Simulation summary

V6CrGe (space group R-3, No. 148); vdW-DF3-opt1; D(E) averaged from about 0.4 eV below to about 0.4 eV above EF: 0.964 states/eV per atom
La4SiSbTe2 (space group Imma, No. 74); PBEsol; D(E) averaged from about 0.4 eV below to about 0.4 eV above EF: 0.405 states/eV per atom
Fe5Pb (space group P4/mmm), no spin; vdW-DF; D(E) averaged from about 0.4 eV below to about 0.4 eV above EF: 2.216 states/eV per atom
Hf6Zn4CdSi (space group Cmmm, No. 65); LDA; D(E) averaged from about 0.4 eV below to about 0.4 eV above EF: 0.726 states/eV per atom
Ta8Nb2Pd (space group C2/m, No. 12); LAK; D(E) averaged from about 0.4 eV below to about 0.4 eV above EF: 0.884 states/eV per atom
Nb4WCr3N4 (space group Amm2), +1% uniaxial strain along [100], other dimensions held; HSE12; D(E) averaged from about 0.4 eV below to about 0.4 eV above EF: 0.261 states/eV per atom
Y8AsP3Sb4 (space group I4/mmm, No. 139); r2SCAN; D(E) averaged from about 0.4 eV below to about 0.4 eV above EF: 0.095 states/eV per atom
Ba4Zn6TlCdSn8 (space group I-42m, No. 121); r2SCAN; D(E) averaged from about 0.4 eV below to about 0.4 eV above EF: 0.270 states/eV per atom
W6Si3C2N (space group P2, No. 3); r2SCAN-L; D(E) averaged from about 0.4 eV below to about 0.4 eV above EF: 0.474 states/eV per atom
Sc4Ni6SiGe (space group P-3m1, No. 164), uniaxially strained by +1.6% along [11-20]; LDA; D(E) averaged from about 0.4 eV below to about 0.4 eV above EF: 0.646 states/eV per atom
Sr3Ag2Zn2P4 (space group P-3m1, No. 164); LAK; D(E) averaged from about 0.4 eV below to about 0.4 eV above EF: 0.044 states/eV per atom
HfTa3Si2C6 (space group P3m1); PBEsol; D(E) averaged from about 0.4 eV below to about 0.4 eV above EF: 0.264 states/eV per atom
Ti2TaNbNi2Ge10 (space group I4/mmm, No. 139); optB86b-vdW; D(E) averaged from about 0.4 eV below to about 0.4 eV above EF: 0.504 states/eV per atom
Ta3W2Ru (space group Cmmm, No. 65); optB88-vdW; D(E) averaged from about 0.4 eV below to about 0.4 eV above EF: 0.512 states/eV per atom
Ca4Co3Ir3Pb2 (space group R-3m); PBEsol; D(E) averaged from about 0.4 eV below to about 0.4 eV above EF: 1.021 states/eV per atom; spin polarisation of the electronic states near the Fermi level: -33.37 %; largest on-site spin moment: 1.217 Bohr magnetons
VMo2NbS8 (space group P2/m); PBEsol; D(E) averaged from about 0.4 eV below to about 0.4 eV above EF: 0.645 states/eV per atom
Ni5CoCu4Bi2 (space group Cm); r2SCAN (remark: doubtful: it relaxed to a cell whose proportions differ from the given one's by over 8%); D(E) averaged from about 0.4 eV below to about 0.4 eV above EF: 0.653 states/eV per atom; spin polarisation of the electronic states near the Fermi level: -28.95 %; largest on-site spin moment: 2.095 Bohr magnetons
Mn4FeRu3Ni4Ga4 (space group P-43m, No. 215), uniaxially strained by +1.5% along [111]; r2SCAN+rVV10; D(E) averaged from about 0.4 eV below to about 0.4 eV above EF: 0.524 states/eV per atom; spin polarisation of the electronic states near the Fermi level: 60.80 %; largest on-site spin moment: 3.448 Bohr magnetons
HfV2Ta6C6 (space group Immm), -3.6% biaxial strain in the (010) plane, other dimensions held; r2SCAN; D(E) averaged from about 0.4 eV below to about 0.4 eV above EF: 0.412 states/eV per atom; elastic strain energy: 68.25 meV atom⁻¹; average in-plane normal stress (+ tensile, − compressive): -26.42 GPa
Ag3AlS4 (space group Pc, No. 7); HSE12s; D(E) averaged from about 0.4 eV below to about 0.4 eV above EF: 0.468 states/eV per atom
Si9C7 (space group P3m1, No. 156); rSCAN (remark: doubtful: the cell's symmetry or starting geometry may have kept it from a lower structure); D(E) averaged from about 0.4 eV below to about 0.4 eV above EF: 0.183 states/eV per atom
Co3Au3Sn2 (space group Pm, No. 6), uniaxially strained by -1% along [010]; PBEsol; D(E) averaged from about 0.4 eV below to about 0.4 eV above EF: 1.006 states/eV per atom; largest on-site spin moment: 1.133 Bohr magnetons; elastic strain energy: 0.389 meV atom⁻¹; σ_uniaxial (tensile > 0): -0.792 GPa
Sc6TaO12 (space group R-3, No. 148), fixed Gd6TaO12 cell; PBEsol; D(E) averaged from about 0.4 eV below to about 0.4 eV above EF: 0.626 states/eV per atom
U2RhMg8 (space group P4/mmm, No. 123); HSE06; D(E) averaged from about 0.4 eV below to about 0.4 eV above EF: 0.721 states/eV per atom; spin polarisation of the electronic states near the Fermi level: 18.02 %; largest on-site spin moment: 2.484 Bohr magnetons
trilayer nickelate La4Ni3O8; r2SCAN (remark: doubtful: two programs disagree under PBEsol); D(E) averaged from about 0.4 eV below to about 0.4 eV above EF: 0.217 states/eV per atom
V5W3Pd4 (space group Imm2, No. 44); HSE06 (remark: doubtful: the average over energy may be far from the value at the Fermi level itself, and can even change the other way); D(E) averaged from about 0.4 eV below to about 0.4 eV above EF: 0.517 states/eV per atom
VS2 (space group P6_3/mmc, No. 194); r2SCAN+D3(BJ) (remark: doubtful: a missing or small moment may come from starting with too little spin, or none); D(E) averaged from about 0.4 eV below to about 0.4 eV above EF: 0.658 states/eV per atom
NbMoTi2O8 (space group C222, No. 21); MS2 (remark: doubtful: the average over energy may be far from the value at the Fermi level itself, and can even change the other way); D(E) averaged from about 0.4 eV below to about 0.4 eV above EF: 0.229 states/eV per atom
fluorite-type BiO2; optB88-vdW; D(E) averaged from about 0.4 eV below to about 0.4 eV above EF: 0.631 states/eV per atom; energy relative to the rutile phase: -0.86 meV atom⁻¹
Hf3VS8 (space group R-3m); r2SCAN+SOC; D(E) averaged from about 0.4 eV below to about 0.4 eV above EF: 0.269 states/eV per atom; largest on-site spin moment: 1.190 Bohr magnetons; largest single-atom μ_orb (magnitude): 0.041 Bohr magnetons
PtBr2 (space group Pa-3, No. 205), fixed PdBr2 cell; r2SCAN; D(E) averaged from about 0.4 eV below to about 0.4 eV above EF: 0.510 states/eV per atom
Zr2Fe2GeSb (space group I-42d, No. 122), alternating spin-up and spin-down (001) planes; LAK; D(E) averaged from about 0.4 eV below to about 0.4 eV above EF: 0.394 states/eV per atom; largest on-site spin moment: 2.168 Bohr magnetons